Computed values

Crystal  Space group  System  Functional  Lowest ω_opt(Γ) (< 0 if imaginary) [cm-1]
GeC  P-6m2  -1% biaxial strain in the (0001) plane  GFN1-xTB (tight binding)  93.62